compound	functional	remark	transition-state energy relative to the separately adsorbed reactants [eV]
reaction MoH((CH3)3CN)2Cl* + H* → Mo((CH3)3CN)2Cl* + H2* on Mo(110)	r2SCAN+rVV10//rev-vdW-DF2	the same calculation in rev-vdW-DF2 missed its lab check; a ligand is bound by another atom than usual; probably too high; only an estimate, as no saddle converged; further bonds break past the saddle	1.66
step in which adsorbed Al(C2H5)3Br and adsorbed TiBr3 react to give adsorbed Al(C2H5)2Br and adsorbed Ti(C2H5)Br3 on Al-terminated Al3Ti(110)	rev-vdW-DF2	this method missed its lab check; the program warned about an electronic state; the barrier may be too low, as DFT didn't follow the whole path; a reactant or product has no intact minimum	0.38
reaction H2* + O* → OH* + H* on Ru(0001)	r2SCAN+rVV10//rev-vdW-DF2	the same calculation in rev-vdW-DF2 missed its lab check	1.28
step in which adsorbed CH3CH and adsorbed O react to give adsorbed CH2CH and adsorbed OH on Rh(211)	optB88-vdW//rev-vdW-DF2	the same calculation in rev-vdW-DF2 missed its lab check	1.10